Calculated properties

An O atom (bonded to 1 In and 3 Zn; 3.44 Å from the defect) at an O vacancy (charge +2; the missing O was bonded to 4 Zn; nearest metals Zn at 2.2 Å, Zn at 2.4 Å, Zn at 2.5 Å, Zn at 2.8 Å and Zn at 3.5 Å) in a-In-Zn-O (cation ratio In:Zn = 1:3) was studied in DFT (r2SCAN) (remark: not checked against measurements; a learned potential made the glass; without the cell's charged background, about 0.2 eV higher per unit of positive charge; with the core hole its sign may differ), where its initial-state ΔBE(O 1s) vs. the O mean in the defect-free film equals 0.62 eV and its O 1s binding energy shift without final-state effects, relative to the same atom in the absence of the defect equals 0.21 eV.
Within RPBE//rev-vdW-DF2, the reaction SiH2I2* → SiH2I* + I* on Si-terminated NiSi2(111) precovered with 5.2 CH2CHCH2 per nm² (1.15 nm² cell) (remark: the layer has a lower arrangement that the search missed; the barrier may be too high, as the path starts above the reactants' lowest state; the surface itself rearranges; the layer rearranges into a higher form than its reference, and a lower one may exist; the search may have missed a lower arrangement of the layer; only an estimate, as no saddle converged; it binds differently on the clean surface) is found to have a ΔΔE_TS (covered − clean, each vs. gas phase) of 2.29 eV.
chd adsorbed on Mo(110) precovered with 5.3 Br per nm² (1.12 nm² cell, chd: 1,3-cyclohexadiene) was studied in rev-vdW-DF2 (remark: the layer rearranges into a higher form than its reference, and a lower one may exist), where its Bader net charge Q_ads equals -0.91 e, its ΔΦ (after minus before adsorption) equals -0.16 eV and its highest harmonic vibrational frequency of the adsorbate equals 3037 1/cm.
Within r²SCAN ΔSCF, the complex formed by Be at the Ga position and C at the O position in beta-gallium sesquioxide (charge +1, on the O site with 3 Ga at 1.84 to 1.94 Å and the Ga site with 4 O at 1.84 to 1.87 Å, atom: O with 1 C at 1.28 Å and 1 Ga at 1.97 Å, 1.3 Å from the defect) (remark: such values missed their lab check) is found to have an oxygen 1s core-electron binding energy minus its value at the same site in the defect-free lattice of 2.18 eV, an O 1s XPS chemical shift vs. the mean of all oxygen sites in the defect-free crystal of 1.96 eV, an O 1s BE shift due to initial-state effects, relative to the same lattice site in the pristine bulk of 2.17 eV and a final-state relaxation contribution to the O 1s BE shift from the perfect-lattice value at the same site of 0.01 eV.